Simulation summary

At the r2SCAN level, Li_W substitutional defect in amorphous W₂N (averaged over sites) (remark: a learned potential made the glass) shows an atoms-in-molecules (AIM) charge on Li of 0.83 e, a Bader volume of Li of 2.9 Å³, a local moment on the Li atom of 0.0 μ_B and a minimum interatomic distance to Li of 2.31 Å.
At the r2SCAN+rVV10 level, a lone lithium (Li) atom on free-standing pristine monolayer 1H-MoS₂, lattice stretched 2% in both in-plane directions (at its adsorption site) shows an atoms-in-molecules (AIM) charge on Li of 0.91 e, a shortest Li-S distance of 2.40 Å and a shortest Li-Mo distance of 3.00 Å.
At the r2SCAN level, Li migration by the vacancy mechanism in TiAl3 [I4/mmm] (on Al's site, paired with a vacancy of Al) shows a Q_Bader(Li), lowest-energy state of 0.84 e, a Li magnetic moment in the lowest-energy configuration of 0.0 μ_B, a relaxation volume in the lowest-energy state of -0.1 Å³, a shortest Li-Al distance in the lowest-energy state of 2.74 Å and a shortest Li-Ti distance in the lowest-energy state of 2.79 Å.
According to r2SCAN, Li on Zn's site next to Sn on In's site in InGaZnO4 [P2/m] (Ga and Zn ordered in rows, charge 0, on the In site with 6 O at 2.17 to 2.23 Å, atom: Li with 5 O at 1.96 to 2.42 Å, part of the defect) has a Li Bader charge q (ground state) of 0.86 e.
At the r2SCAN level, interstitial Li in amorphous TiO₂ (total charge +1, sample mean over the set of cells) (remark: a learned potential made the glass) shows a QTAIM charge of Li at the start of migration of 0.92 e, a N↑ − N↓ in the initial state of migration of 0 μ_B, a distance from Li to its nearest atom at the start of migration of 2.00 Å and an initial-state strain energy of the glass matrix for migration of 0.43 eV.
According to r2SCAN, interstitial Li in amorphous Al₂O₃ (total charge +1, sample mean over the set of cells) (remark: a learned potential made the glass) has a QTAIM charge of Li at the start of migration of 0.90 e, a N↑ − N↓ in the initial state of migration of 0 μ_B, a distance from Li to its nearest atom at the start of migration of 1.86 Å and an initial-state strain energy of the glass matrix for migration of 0.90 eV.
According to r2SCAN+rVV10, one Li atom on free-standing monolayer h-BN with a single B vacancy, at 6% biaxial tension (where it lands) has an atoms-in-molecules (AIM) charge on Li of 0.90 e, a Hirshfeld magnetic moment of Li of 0.02 μ_B, a N↑ − N↓ of 2 μ_B and a shortest Li-N distance of 2.02 Å.
According to r2SCAN, substitutional Li on the W site (Li_W) in WC (tungsten carbide) [P6̄m2] has a partial charge on lithium from Bader analysis of 0.85 e, an atomic magnetic moment of lithium of 0.0 μ_B, a relaxation volume ΔV_rel of -0.8 Å³, a minimum Li-C distance of 2.29 Å and a minimum Li-W distance of 2.77 Å.
At the r2SCAN+rVV10 level, Li adatom on a free-standing 1T-ZrS₂ monolayer containing a single top-layer S vacancy (as-landed position, atom supplied from below) shows an atoms-in-molecules (AIM) charge on Li of 0.91 e and a shortest Li-S distance of 2.38 Å.
At the r2SCAN+rVV10 level, Li single atom on free-standing 1L 1T-PtSe₂ with one V_Pt (as-landed position, atom supplied from below) shows an atoms-in-molecules (AIM) charge on Li of 0.91 e, a Hirshfeld magnetic moment of Li of 0.01 μ_B, a N↑ − N↓ of 1 μ_B and a shortest Li-Pt distance of 2.61 Å.
According to rev-vdW-DF2, one Li atom on free-standing monolayer 1H-TaS2 with two S vacancies, one in each face and as close as they can be (where it lands) has an atoms-in-molecules (AIM) charge on Li of 0.90 e, a Hirshfeld magnetic moment of Li of 0.03 μ_B, a N↑ − N↓ of 1.45 μ_B, a shortest Li-S distance of 2.39 Å and a shortest Li-Ta distance of 3.21 Å.
At the r2SCAN level, cleavage through a sheet of Li on Rh sites in the (111) plane of Rh [Fm-3m] (4.0 Li per nm² or 1 per 4 primitive cells of the plane, neutral cell, cut between atomic planes 2.19 Å apart, with Li on the relaxed surface after cleaving) shows a partial charge on lithium from Bader analysis of 0.86 e, a minimum Li-Rh distance of 2.701 Å and a height of lithium relative to the outermost substrate atom of 0.27 Å.
According to r2SCAN, Al on Zn's site next to Li on Zn's site in wurtzite ZnO [P63mc] (charge 0, atom: Li with 4 O at 1.94 to 2.10 Å, part of the defect) has a Li Bader charge q (ground state) of 0.86 e.
At the r2SCAN level, Pt-site Li at the energy barrier top for 1/6[112̄] shear on (111) in Pt [Fm3̄m] shows a Bader charge on Li at the site closest to the fault plane of 0.87 e, a nearest-neighbour distance of Li at the site closest to the fault plane of 2.722 Å, a Bader charge of Li far from the fault of 0.87 e, a Li nearest-neighbour distance far from the fault plane of 2.73 Å and a relaxation volume at a bulk-like site far from the fault plane of -3.8 Å³.
At the r2SCAN level, interstitial lithium at a coherent (111) twin boundary in ZnTe (zinc telluride) [F4̄3m] (twinned by rotation, not reflection, net charge +1) shows a net atomic charge of Li from Bader analysis, lowest-energy site in the fault of 0.90 e, a nearest-neighbour distance of Li at the lowest-energy site in the fault of 2.855 Å, a Bader charge of Li far from the fault of 0.89 e and a Li nearest-neighbour distance far from the fault plane of 2.78 Å.
At the r2SCAN level, Li hopping between interstitial positions in NiSi (nickel silicide) [Pnma] (lattice parameters b < a < c) shows a Q_Bader(Li), lowest-energy state of 0.77 e, a Li magnetic moment in the lowest-energy configuration of 0.0 μ_B, a relaxation volume in the lowest-energy state of 9.5 Å³, a shortest Li-Si distance in the lowest-energy state of 2.13 Å and a shortest Li-Ni distance in the lowest-energy state of 2.16 Å.
According to r2SCAN, vacancy-mediated Li diffusion in CoSi₂ (cobalt silicide) [Fm3̄m] (replacing silicon, with a silicon-site vacancy as its partner) has a Q_Bader(Li), lowest-energy state of 0.82 e, a Li magnetic moment in the lowest-energy configuration of 0.0 μ_B, a relaxation volume in the lowest-energy state of -5.3 Å³, a shortest Li-Si distance in the lowest-energy state of 2.41 Å and a shortest Li-Co distance in the lowest-energy state of 2.46 Å.
At the r2SCAN level, an extra Li atom in amorphous SiO2 with one OH group to six Si (charge +1, mean over cells) (remark: the glass is a bond-switching model) shows a Bader charge of Li at the migration saddle point of 0.93 e, a total magnetic moment at the transition state of migration of 0 μ_B, a nearest-neighbour distance of Li at the migration saddle point of 1.92 Å and an E_strain of the glass (transition state of migration) of 0.77 eV.
According to r2SCAN+rVV10, Li single atom + V_S(top) in free-standing GaS monolayer (in its adsorbed configuration, reached from the upper face) has an atoms-in-molecules (AIM) charge on Li of 0.92 e, a Hirshfeld magnetic moment of Li of 0.01 μ_B, a N↑ − N↓ of 1 μ_B and a shortest Li-S distance of 2.34 Å.
According to r2SCAN, interstitial Li in amorphous ZrSiO₄ (total charge +1, sample mean over the set of cells) (remark: a learned potential made the glass) has a QTAIM charge of Li at the start of migration of 0.92 e, a N↑ − N↓ in the initial state of migration of 0 μ_B, a distance from Li to its nearest atom at the start of migration of 1.96 Å and an initial-state strain energy of the glass matrix for migration of 0.69 eV.
At the r2SCAN level, interstitial lithium at a coherent (111) twin boundary in GaSb (gallium antimonide) [F4̄3m] (twinned by rotation, not reflection, net charge +1) shows a net atomic charge of Li from Bader analysis, lowest-energy site in the fault of 0.88 e, a nearest-neighbour distance of Li at the lowest-energy site in the fault of 2.744 Å, a Bader charge of Li far from the fault of 0.88 e and a Li nearest-neighbour distance far from the fault plane of 2.745 Å.
According to r2SCAN, Li hopping between interstitial positions in TiN (titanium nitride) [Fm3̄m] has a Bader atomic charge of lithium in the transition-state configuration of 0.79 e, a Li magnetic moment at the saddle point of 0.0 μ_B, a transition-state relaxation volume of 10.5 Å³, a closest Li-N contact in the saddle-point configuration of 1.67 Å and a closest Li-Ti contact in the saddle-point configuration of 1.94 Å.
According to r2SCAN, interstitial Li in amorphous Sc₂O₃ (defect charge +1, energetically preferred site of each cell, arithmetic mean over cells) (remark: a learned potential made the glass) has an atoms-in-molecules (AIM) charge on Li of 0.89 e and a N↑ − N↓ of 0 μ_B.
At the r2SCAN level, an extra Li atom in borosilicate glass with four B to 15 Si (charge 0, mean over cells) (remark: the glass is a bond-switching model; charge or spin leaves the guest in some cells) shows a QTAIM charge of Li at the start of migration of 0.92 e, a N↑ − N↓ in the initial state of migration of 1 μ_B, a distance from Li to its nearest atom at the start of migration of 1.90 Å and an initial-state strain energy of the glass matrix for migration of 4.03 eV.